Formula & Space group & Case & Functional & Remark & Result \\
\hline
GeO4Ti & Cmmm & vanadium on the Ti site & HSE06 hybrid DFT & - & trap level Et − Ev (1+/0) 1.18 eV; trap depth Ec − Et (1+/0) 1.72 eV; trap level Et − Ev (0/1-) 2.10 eV; trap depth Ec − Et (0/1-) 0.80 eV \\
AsS3Sc & Pnma & As-on-S antisite defect (As_S), site 4c at 0.3 0.25 0.21 & DD-RSH-CAM & - & trap level Et − Ev (1+/0) 0.92 eV; trap depth Ec − Et (1+/0) 0.89 eV; trap level Et − Ev (0/1-) 1.21 eV; trap depth Ec − Et (0/1-) 0.60 eV \\
HfO2 & Pca21 & Sr on Hf's site next to Zr on Hf's site & HSE06 hybrid DFT & the host may rearrange around Sr_Hf–Zr_Hf(+1) & total magnetic moment in charge state +1 1 μ_B \\
antiferrodistortive O3SrTi & - & vacant O site (Vac_O), site 4a at 0 0 0.25, in the growth that favours it most & r2SCAN with HSE06 band edges & further charges may be stable; By its imaginary polar vibration the perfect crystal would distort at 0 K, and these numbers are for the undistorted form & charge-state +2 formation energy (EF at the VB maximum) -6.44 eV; charge-state +1 formation energy (EF at the VB maximum) -3.05 eV; charge-state 0 formation energy (EF at the VB maximum) 0.33 eV \\
BaFS & C2/m & (11-2) face, top layer F, then BaS, from the bulk band edges & r2SCAN meta-GGA & - & CBM depth below vacuum 1.6 eV \\
B12MgSi2 & Pnma & As on the Si site (As_Si), site 4c at 0.42 0.25 0.1, in the growth that favours it most & r2SCAN with HSE06 band edges & - & energy of defect formation with the Fermi level at the gap centre 0.61 eV \\
Sr2Sc2(B2O5)(BO3)2 & P-1 & Sr on Sc's site & r2SCAN with HSE06 band edges & further charges may be stable & trap level Et − Ev (0/1-) 1.56 eV; trap depth Ec − Et (0/1-) 4.90 eV \\
O4RhSr2 & I4/mmm & - & r2SCAN meta-GGA & - & magnetic moment 0.2 μB/atom \\
bixbyite In2O3 & Ia-3 & Zr–vacancy defect pair (Zr_In–Vac_In) & HSE06 hybrid DFT & Zr_In–v_In(+2) can rearrange into a lower defect; the host may rearrange around Zr_In–v_In(+2); shallow levels aren't counted & max. stable charge state 2 e \\
Ba2FInO3 & P4/nmm & (001) face, top layer F, then Ba, from the bulk band edges & r2SCAN meta-GGA & - & VBM depth below vacuum 3.6 eV \\
CuGd3O6 & P-1 & neutral vacant O site (Vac_O), site 2i at 0.49 0.74 0.98, O-rich & r2SCAN meta-GGA & - & formation energy 2.1 eV \\
W3MoS8 & P-6m2 & (0001) surface, ending in S over W, S, S and Mo, from the bulk band edges & HSE06 hybrid DFT & - & CBM depth below vacuum 4.2 eV \\